Computed values

amorphous InGaZnO4 of low density (4.75 g/cm³), Zn atom (with a share of the trapped electrons; neighbours O at 1.96, 2.05 and 2.05 Å; nearest metal In at 2.70 Å; 3.64 Å from the defect) at interstitial H (charge -1; as a hydroxyl; nearest metals Zn at 2.5 Å, In at 2.9 Å, Ga at 3.3 Å, Ga at 3.4 Å and Zn at 3.6 Å)
functional: DFT-r2SCAN
remark: a learned potential made the glass; it may ionize in a larger cell; metals trap two of the electrons, and in HSE06 such forms are almost never as stable as charge +1
gain of s electrons in the atom's sphere (relative to the same atom without the defect): 0.05

β-Si3N4(0001) with surface densities of 6.0 nm⁻² for NH2 and 6.0 nm⁻² for NH, band of the scissor of NH2 bonded to two Si (one mode per cell) at the reacting site before the step N-MoF5* + NH3 → N-MoF4(NH2)* + HF (earlier: MoF6 binds at N-H and loses F as HF; one surface proton had also moved), 1.5 nm² cell
functional: DFT-PBEsol
remark: not checked against measurements; rough, from few k-points
infrared intensity (per cell, summed over both in-plane directions): 110 km/mol

•C≡Si3 defect near the interface of SiO2 on polar-face 4H-SiC in model 4, 0.8 Å into the 4H-SiC from interface 2, the C face, (000-1), of 4H-SiC against SiO2, total charge 0, reaction: C• + H2 → C-H + H
functional: r2SCAN+rVV10
remark: one path at one site in one model; the same calculation in HSE06 missed its lab check
forward barrier: 0.11 eV

RuHfP (P-62m)
functional: r2SCAN+SOC + Boltzmann transport
remark: the same calculation in r2SCAN missed its lab check; the phonons aren't converged; the lattice has imaginary phonons at 295 K in one or more functionals; the mean free path is too short for Boltzmann transport to be reliable
phonon-limited resistivity at 673 K (along a): 1220 μΩ cm
phonon-limited resistivity at 673 K (along c): 240 μΩ cm
phonon-limited resistivity at 673 K (averaged over directions): 517 μΩ cm

dipolar dissociation (DD) of an isolated (SiH3)2O molecule by electron impact to give SiH3⁻ and isomerized SiH3O⁺
functional: PBE0-D3(BJ)//ωB97X-D3(BJ)
remark: not checked against measurements
thermochemical threshold energy at 0 K: 10.18 eV

the gas-phase ligand exchange Rh(CH2CHCH2)(CO)2 + SiH2Cl2 → RhCl(CO)2 + SiH2ClCH2CHCH2
functional: ωB97X-D3(BJ)
transition-state entropy at 298 K and 1 bar (relative to the separated reactants, singlet path, step 1 of 2): -182.4 J/(mol K)
zero-point contribution to the transition-state enthalpy (relative to the separated reactants, singlet path, step 1 of 2): 3.1 kJ/mol

amorphous 2:1:2 indium-gallium-zinc oxide, Zn atom (bonded to 5 O; to 4 O without the defect; 2.62 Å from the defect) at interstitial H (charge -1; as a hydroxyl; nearest metals Ga at 2.4 Å, Zn at 2.4 Å, Zn at 2.6 Å, Zn at 2.7 Å and Zn at 2.9 Å)
functional: LAK on r2SCAN geometries
remark: such values missed their lab check; a learned potential made the glass; metals trap two of the electrons, and in HSE06 such forms are almost never as stable as charge +1; includes a lasting rearrangement of the glass
quadrupole coupling C_Q of ⁶⁷Zn: 22.4 MHz

gas-phase reaction RuCpEt(CO)2 + H2 → RuCpH(CO)2 + C2H6
functional: ωB97M-V//PBE0-D3(BJ)
remark: not checked against measurements
reaction enthalpy at 298 K: -84.3 kJ/mol
Gibbs energy of reaction at 298 K and 1 bar: -94 kJ/mol
Gibbs energy of reaction at 500 K and 1 bar: -101 kJ/mol
Gibbs energy of reaction at 700 K and 1 bar: -107 kJ/mol

Sn substituting for Ga, with H added, near the a-Al2O3/a-InGaZnO4 interface, 2.5 Å into the amorphous InGaZnO4 from interface 1
functional: TASK
remark: one site in one model; the glass itself may hold the carrier; includes a wider rearrangement of the stack; the same calculation in HSE06 missed its lab check
transition level above valence band of amorphous InGaZnO4 (+2/0): 2.30 eV

H-passivated Ge(110), reaction SiCl2(g) + H* → SiHCl2* (insertion in a surface bond) at a surface Ge atom, 1.36 nm² cell
functional: RPBE//r2SCAN+rVV10
remark: not checked against measurements
activation barrier (from the adsorbed state): 0.75 eV
transition-state energy (relative to the separated reactants): 0.69 eV
reverse barrier: 1.87 eV

scandium-doped wurtzite GaN (45.8% of cation sites), stress-free, one quasi-random Ga26Sc22N48 cell
functional: DFT-r2SCAN
lattice constant a: 3.356 Å
lattice constant c: 5.187 Å

graphite (0001) substrate, one impact of a neutral 14 eV Ar atom, incident at 60° from the normal, on a line that passes 1.42 Å from C at the top and 1.17 Å from C at the top, slab at 0 K
functional: r2SCAN molecular dynamics
remark: one trajectory, not a mean
kinetic energy of the atoms that stay (at the run's end, after 197 fs): 2.36 eV
gain in potential energy (at the run's end, after 197 fs): 1.31 eV
energy carried off by the damping that stands for the surrounding solid (at the run's end, after 197 fs): 0.87 eV

deposition reaction MoCl5 + 5 SiH(CH3)3 → Mo + 5 SiCl(CH3)3 + 5/2 H2 (solid Mo, all other species gaseous)
functional: CCSD(T) with measured sublimation enthalpies
reaction enthalpy at 298 K: -6.18 eV

gas-phase dissociative ionization e⁻ + BEtCl → BCl + C2H5⁺ + 2 e⁻
functional: B2GP-PLYP-D3(BJ)//ωB97X-D3(BJ)
remark: not checked against measurements
thermochemical threshold energy at 0 K: 10.77 eV

amorphous SiO2 with 4.1 OH per nm², reaction O-H* + O-HfBr3* → (O)2HfBr2* + HBr (later ligand exchange; following O-H* + HfBr4 → O-HfBr3* + HBr; the grafted Hf is bonded to one O and one OH of the surface), 1.45 nm² cell
functional: rev-vdW-DF2//r2SCAN+rVV10
remark: not checked against measurements; one patch of a glass that a learned potential made
reaction energy (to the separated products): 0.74 eV
reaction energy (to the separated products, at the best site found): 0.60 eV
reaction energy (to the adsorbed products, before desorption): 0.38 eV
desorption energy of the gaseous product: 0.35 eV

Cl at the Cu/TiN coincidence phase boundary with (111) planes facing each other and Ti-terminated TiN, one solute atom per 0.66 nm², matched at 4:3 surface cells, rotated by 30°, TiN strained by -2.4% and -2.4%
functional: RPBE
remark: the same calculation in r2SCAN missed its lab check; an idealized interface, with no sites tried inside the TiN; the conductor would break within itself first
Rice-Wang change in the work of separation per solute atom (negative if embrittling) (solute on the Cu fracture surface): -2.42 eV

pristine ruthenium (0001) substrate, Si atom (bonded to N and 3 C) of intact adsorbed SiMe3(NMe2), coverage 0.99 per nm²
functional: PBEsol ΔSCF on r2SCAN+rVV10 geometries
remark: its lab check passed, but had no case like this; the hole is probably overscreened in this small cell
core-level Si 2p3/2 binding energy (from the Fermi level, calibrated to one measured line): 100.99 eV

single Zr vacancy at the mixed Al/Zr-terminated ZrAl(111) surface (CrB type), ideal cut, lowest-energy termination
functional: DFT-PBEsol
remark: not checked against measurements; its lowest form is Al vacancy plus Al on Zr's site
effective formation energy (against the bulk, stoichiometric crystal at 300 °C): 0.77 eV

Si(100)-(2×1):H,OH in which every dimer carries one OH and one H and every OH sits on the same side of the row, etch step (*Si)2(*SiH)Si(OH) + HF(g) + HF(g) → (*Si)2(*SiH)SiF + HF(g) + H2O(g) (HF replacing OH, with a second HF as the proton's relay), 1.18 nm² cell
functional: ωB97M-V//r2SCAN+rVV10
remark: not checked against measurements
co-adsorption energy of both molecules before reaction (negative if bound): -1.03 eV
reaction energy (from the separated reactants to the separated products): -0.33 eV
reaction energy (from the separated reactants to the adsorbed products, before desorption): -1.18 eV
desorption energy of both gaseous products: 0.85 eV

isolated neutral Rb–Hf diatomic system, lowest electronic state found, relative to the separate atoms
functional: scalar-relativistic ωB97M-V
remark: not checked against measurements
interaction energy (0.35 Å apart): 9065.7 eV
interaction energy (0.4 Å apart): 6196.4 eV
interaction energy (0.45 Å apart): 4371.7 eV
interaction energy (0.5 Å apart): 3136.4 eV
interaction energy (0.6 Å apart): 1641.7 eV
interaction energy (0.7 Å apart): 923.3 eV

the reaction Ni(Cp)* → Ni(cyclo[CCHCHCHCH])* + H* on Ni/Si-terminated NiSi(111)
functional: RPBE//rev-vdW-DF2
remark: this method puts whole depositions too far uphill
reaction energy (each species adsorbed separately): -0.04 eV

OH-terminated amorphous Ta2O5 (4.7 OH nm⁻²), reaction HfCp(NMe2)3 → Hf(C5H5)(NMe2)2* + NMe2* (HfCp(NMe2)3 = (cyclopentadienyl)tris(dimethylamido)hafnium), 1.27 nm² cell, gas at 10 Pa
functional: transition-state theory on ωB97M-V//r2SCAN+rVV10
remark: r2SCAN+rVV10 missed its lab check on sticking probabilities; one patch of a glass that a learned potential made; the slab has a lower form; with estimated vibrations
log10 of the rate constant of the reaction from the adsorbed state in s⁻¹ (250 °C): 9.1

Bi-doped SiGe (F-43m, 7.3×10²⁰ cm⁻³, 3.12% of Ge sites substituted), ordered alloy, periodic array of neutral dopants, at the undoped r2SCAN lattice, no spin-orbit coupling
functional: HSE06 on r2SCAN geometries
remark: not checked against measurements
Fermi level above the conduction band edge: 0.221 eV

Cu8BaAs4 (I4/m), r2SCAN structure
functional: PBEsol + Boltzmann transport with a constant mean free path
remark: the same calculation in r2SCAN missed its lab check; so anisotropic that a polycrystal's value can lie far from the mean
apparent carrier density from the size of the mean Hall coefficient at 295 K: 1.55 ×10²² cm⁻³
Hall mobility at 295 K per nm of mean free path: 1.83 cm²/(V s)

amorphous In-Ga-Zn oxide (In:Ga:Zn = 3:1:1), In atom (neighbours O at 2.08, 2.10, 2.11, 2.16, 2.29 and 2.58 Å; nearest metal Zn at 2.92 Å; 4.84 Å from the defect) at an O vacancy (charge +1; the missing O was bonded to 3 In; nearest metals In at 1.9 Å, In at 2.1 Å, In at 2.7 Å, Zn at 3.2 Å and In at 3.6 Å)
functional: DFT-r2SCAN
remark: a learned potential made the glass; this form is never the stable one in HSE06
net s spin on the atom (in its PAW sphere): 0.001 electrons
net p spin on the atom (in its PAW sphere): 0.001 electrons
net d spin on the atom (in its PAW sphere): 0.001 electrons

rhodium (211) surface with adsorbed CHC, 1.07 nm² cell
functional: rev-vdW-DF2
remark: the surface itself rearranges
work function (8.4 per nm²): 3.93 eV
mean Bader charge per adsorbate (8.4 per nm²): -0.45 e
work function (9.4 per nm²): 3.96 eV
mean Bader charge per adsorbate (9.4 per nm²): -0.44 e
work function (11.2 per nm²): 4.52 eV
mean Bader charge per adsorbate (11.2 per nm²): -0.39 e

wurtzite AlN with Lu on 33.3% of the cation sites, (0001) film at -1% biaxial strain, one quasi-random Al32Lu16N48 cell
functional: r2SCAN+rVV10
mean Bader charge of Al: 2.49 e
mean Bader charge of Lu: 1.92 e
mean Bader charge of N: -2.30 e

reaction IrCl(CO)3(g) + HCOOH(g) → Ir(s) + CO2(g) + 3 CO(g) + 1/2 H2(g) + HCl(g)
functional: CCSD(T) with measured sublimation enthalpies
reaction enthalpy at 298 K: 1.15 eV

fluorinated bixbyite In2O3(111) with 3.4 F/nm², reaction In* + 3 F* + HCl(g) → In vacancy + InF2Cl(g) + HF(g) at a top In atom (originally bonded to 3 O and 3 F), 1.78 nm² cell
functional: ωB97M-V//r2SCAN+rVV10
remark: r2SCAN+rVV10 missed its lab check on which materials etch
overall reaction energy per atom removed: 6.01 eV

polar orthorhombic (Pca21) ZrO2 with Gd on 6.25% of the cation sites and compensating vacancies on 1.56% of the O sites, (111) film at -1% biaxial strain, one quasi-random Zr30Gd2O63 cell, uniform polarization reversal with the polar and spacer layers swapping roles
functional: DFT-r2SCAN
remark: not checked against measurements
switching barrier: 21.4 meV per formula unit
energy of the reversed state relative to the start, with the dopants left in place: 8.6 meV per formula unit
spontaneous polarization (half the charge switched along c): 47.8 μC/cm²

AlN in the NaCl (B1) structure containing 4.17% calcium and 4.17% zirconium on the metal sites, stress-free, one quasi-random Al44Ca2Zr2N48 cell
functional: r2SCAN+rVV10
effective coordination number of N: 5.8
mean bond length of N: 2.043 Å

the aqueous cleavage of the Si-O bond of Si(OH)2F-OSiH3 (a cluster model of SiO2) by acid hydrolysis with H3O⁺, 2 further explicit waters, etchant at 1 mol/L, an alternative to the lowest path found, associative path
functional: ωB97M-V/SMD//B3LYP-D4
remark: this method missed its lab check; the vibrations don't confirm a saddle; probably too high, as the hydronium must stay beside the bond
Gibbs energy barrier at 25 °C (largest rise from the reactants or any minimum reached first): 81.9 kJ/mol